First-principles data

## gas-phase fragmentation of the SiCl2BrI⁻ anion to I⁻ and neutral SiCl2Br
ωB97M-V//ωB97X-D3(BJ) results
remark: not checked against measurements
D(0 K): 1.43 eV

## O-adsorbed Cu(110) (θ = 2.8 O/nm², initially adsorbate-free surface), reaction H2O(g) → O(surface) + H2(g), in-plane supercell area: 0.72 nm2
RPBE//r2SCAN+rVV10 results
remark: r2SCAN+rVV10 missed its lab check; a rebuilt layer, which a real surface needn't reach
coverage-averaged reaction energy, 0 → this coverage: 0.95 eV

## α-cristobalite SiO2 (101) with silanol number αOH = 4.9 nm⁻² (single silanols), N atom (in C7H13N2Zr; bonded to 2 H and Zr; accepting an H bond from O) of the adsorbed product of the step O-Zr(C5H5)(NMe2)2* + NH3 → O-Zr(C5H5)(NH2)(NMe2)* + HNMe2 (earlier: ZrCp(NMe2)3 binds at O-H and loses NMe2 as HNMe2), coverage = 0.61/nm2
HSE06 ΔSCF on r2SCAN+rVV10 geometries results
remark: not checked against measurements; the product may have lower forms
XPS chemical shift of N 1s vs. N bonded to 3 H in NH3(g): -2.14 eV

## surface reaction MoOF4(ads) + Si(CH3)3(ads) → MoOF3(ads) + SiF(CH3)3(ads) on Mo(110)
harmonic transition-state theory on r2SCAN+rVV10//rev-vdW-DF2 results
remark: the same calculation in rev-vdW-DF2 missed its lab check on barriers; only an estimate, as no saddle converged
log10 k_fwd (s⁻¹ per site, unit coverages) at 200 °C: 6.7
log10 k_fwd (s⁻¹ per site, unit coverages) at 300 °C: 7.9
log10 k_fwd (s⁻¹ per site, unit coverages) at 400 °C: 8.8
log10 of the reverse reaction rate per site in s⁻¹ at unit coverages and 300 °C: 7.2

## (0001) surface of 4H-SiC with every top-layer Si atom terminated by a single OH, Hf atom (bonded to 4 O, and to 3 O of the surface) of intact adsorbed Hf(OMe)4, coverage = 1.02/nm2
r2SCAN+rVV10 results
remark: an idealized termination
Hf-O bond length (min): 1.96 Å
distance from Hf to its farthest bonded O neighbor: 2.04 Å
shortest Hf(adsorbate)–O(surface) bond length: 2.39 Å
longest adsorbate–surface Hf–O bond: 2.41 Å
height above the topmost non-hydrogen atom of the adsorbate-free surface: 1.7 Å

## the aqueous half-reaction [Cu(CH4N2O)(H2O)5]²⁺ + e⁻ ⇌ [Cu(CH4N2O)(H2O)2]⁺ + 3 H2O, ligand, in any protonation state: urea
r2SCAN-D4/SMD//B3LYP-D4 with 12 explicit outer waters results
remark: the method's mean absolute error on like measurements is 0.30 V
standard reduction potential vs. SHE: 0.12 V

## a-InGaZnO4 (low density, 5.53 g/cc), Ga atom (with a share of the trapped electrons; neighbours O at 1.85, 1.86 and 1.88 Å; nearest metal In at 2.69 Å; 1.16 Å from the defect) at an O vacancy (charge 0; the missing O was bonded to 2 In and 1 Ga; nearest metals Ga at 1.2 Å, In at 1.8 Å, In at 2.6 Å, Ga at 3.3 Å and Zn at 3.6 Å)
r2SCAN ΔSCF results
remark: not checked against measurements; a learned potential made the glass
Ga 2p core-level binding energy shift relative to the Ga average in the defect-free film: -0.81 eV

## nitrogen–rubidium neutral-atom pair in isolation, lowest state found, impact parameter b = 0, vs. Ecm
scalar-relativistic LDA results
remark: not checked against measurements
distance of closest approach r0 at E = 1 eV: 1.642 Å
distance of closest approach r0 at E = 3 eV: 1.469 Å
distance of closest approach r0 at E = 10 eV: 1.258 Å
distance of closest approach r0 at E = 30 eV: 1.057 Å
distance of closest approach r0 at E = 100 eV: 0.833 Å
distance of closest approach r0 at E = 300 eV: 0.618 Å

## Ga-Zn-O in the amorphous phase (Ga:Zn at. ratio 1:1), Zn atom (bonded to 4 O; 3.10 Å from the defect) at an O vacancy holding one H (charge +1; as H on metal; the missing O was bonded to 2 Ga and 2 Zn; nearest metals Zn at 1.8 Å, Zn at 2.0 Å, Ga at 2.5 Å, Zn at 3.0 Å and Ga at 3.0 Å)
LAK on r2SCAN geometries results
remark: such values missed their lab check; a learned potential made the glass
zinc-67 quadrupolar coupling C_Q: -22.3 MHz

## Ge(OH)4(aq) + H2O = Ge(OH)5⁻ + H⁺
PBE0-D3(BJ)/SMD//B3LYP-D4 with 12 explicit outer waters results
remark: the same calculation in ωB97M-V/SMD missed its lab check; the method's mean absolute error on like measurements is 2.2 log units
dissociation constant (pKa, 25 °C): 9.5

## H-terminated Si(111) with one H per top-layer Si atom, etch step (*Si)3SiH + HCl(g) → (*Si)2SiHCl + *SiH (HCl breaking the Si-Si back bond), in-plane supercell area: 1.15 nm2
r2SCAN+rVV10 results
remark: this method missed its lab check on barriers
ΔE‡ relative to the adsorbed state: 1.73 eV
ETS − E_separated reactants: 1.61 eV
energy barrier for the back reaction: 1.61 eV
overall barrier (largest rise from any state to a later one): 1.73 eV

## one adsorbed Ir atom on an Ru(10-10) substrate
RPBE results
remark: the same calculation in r2SCAN+rVV10 missed its lab check on barriers; the slab's magnetism may be an artefact
ΔE_hop, easy direction: 0.551 eV
hopping diffusion barrier along the second easiest direction: 1.108 eV
adatom–surface atom exchange barrier, Eex: 1.693 eV